Computed values

Ti$_3$CN$_2$ in P4/nmm, #129, (100) face, 9.0 Å film
functional: r²SCAN
density of states within about 0.2 eV of the Fermi level: 0.402 states/eV per atom

La2SbSe in R-3m, (11-20) surface, 11.1 Å film
functional: LDA
work function: 3.23 eV

RuLa$_2$Ca in C2/m, #12, neutral H at an interstitial site (H$_{\mathrm{i}}$), 24-atom cell
functional: SCAN+rVV10
density of states within about 0.4 eV of the Fermi level: 0.739 states/eV per atom

Ca$_2$SrO$_3$ in P$\bar{3}$m1, #164
functional: HSE06
theoretical band gap: 5.00 eV

MoBaF$_6$ in R$\bar{3}$m, #166
functional: PBEsol
remark: without LO-TO splitting
highest zone-center phonon frequency: 608 cm-1

tricalcium dinitride in C2/m, #12, (100) face, 12.1 Å film
functional: HSE06
ionization energy: 2.91 eV

TiNi2Ga in P4/mmm, (110) surface, 6.4 Å film
functional: LDA
remark: doubtful
density of states within about 0.2 eV of the Fermi level: 0.894 states/eV per atom

SnTaZr$_2$Se$_8$, 2D slab
functional: r²SCAN
lattice constant a: 3.732 Å
lattice constant b: 13.29 Å
height between the outermost atoms: 3.213 Å

Rb5SrK2Zn4Ge4 in P1, close pair
functional: PBEsol+D3(BJ)
remark: doubtful: it includes the strain energy of another functional's geometry
interaction energy of the pair (negative for attraction): -0.186 eV

Ga$_2$InSc$_2$N$_5$ in C2/m, #12
functional: r²SCAN
formation energy: -0.89 eV/atom

SnZnCu$_2$O$_4$ in Pmm2, #25
functional: vdW-DF-cx
density of states within about 0.4 eV of the Fermi level: 0.480 states/eV per atom
largest spin moment on one atom: 0.002 μB

In$_3$Rh$_2$Sc$_3$ in P$\bar{6}$2m, #189, Zn substitutional on In (ZnIn), 1 in 9
functional: r2SCAN+SOC
density of states within about 0.4 eV of the Fermi level: 0.583 states/eV per atom

RhV$_8$ in I4/mmm, #139
functional: vdW-DF3-opt2
density of states within about 0.4 eV of the Fermi level: 1.164 states/eV per atom

Co$_3$MoSi$_5$ in P3m1, #156, (11$\bar{2}$0) face, 5.7 Å film
functional: r²SCAN
work function: 4.80 eV

fluorite-type Sn$_2$Pt, Ir substitutional on Pt (IrPt), 1 in 8
functional: PBEsol
substitution energy: 0.39 eV

Ni$_2$Ru$_4$Lu$_5$Y in I4/mmm, #139
functional: PET-OMat-S (machine-learned potential)
shear modulus (Hill average): 49.30 GPa
Young's modulus (Hill average): 128.8 GPa
highest zone-centre vibration of the computed cell: 192.5 cm⁻¹
energy of mixing from Y3Ru2Ni and Lu3Ru2Ni in the P4/mmm structure: 4.001 meV/atom
Poisson's ratio (Hill average): 0.306
longitudinal speed of sound in a polycrystal: 3.985 km/s

SnNbTa in I4mm, #107, (100) face, 3.5 Å film
functional: r²SCAN
surface energy: 2.07 J/m2

Fe$_2$La$_3$N$_3$P$_2$ in I4/mmm, #139
functional: r²SCAN
density of states within about 0.2 eV of the Fermi level: 0.390 states/eV per atom

NiBi$_2$SrBaTe$_2$O$_{12}$ in R3, #146
functional: HSE06
density: 7.577 g/cm³
mean distance to the nearest neighbour: 2.046 Å
lattice constant a: 5.616 Å
lattice constant c: 27.66 Å
mean distance from Ba to its 12 nearest neighbours: 2.903 Å
mean distance from Sr to its 12 nearest neighbours: 2.892 Å

TiHf$_5$N$_6$ in R32, #155, Zr substitutional on Hf (ZrHf) (site 1 of 2), 1 in 20
functional: PBEsol
density of states within about 0.4 eV of the Fermi level: 0.276 states/eV per atom

AlAg$_4$Au in Cmmm, #65
functional: PET-OMat-S (machine-learned potential)
volume: 17.3 Å³/atom

ordered HfS$_{0.5}$Te$_{1.5}$ in Pm, #6
functional: HSE03
density of states within about 0.4 eV of the Fermi level: 0.111 states/eV per atom

Bi$_2$SrBaLi$_2$ in P$\bar{3}$m1, #164, (11$\bar{2}$0) face, 7.4 Å film
functional: r2SCAN+SOC
remark: doubtful: it includes the strain energy of another functional's geometry
surface energy: 0.63 J/m2

silver tetrabromomercurate(II) in I$\bar{4}$, #82
functional: PBEsol
elastic constant C33: 13.99 GPa
elastic constant C44: 5.73 GPa
highest zone-centre vibration of the computed cell: 157.2 cm⁻¹
Poisson's ratio (Hill average): 0.352
longitudinal speed of sound in a polycrystal: 1.763 km/s
transverse speed of sound in a polycrystal: 0.844 km/s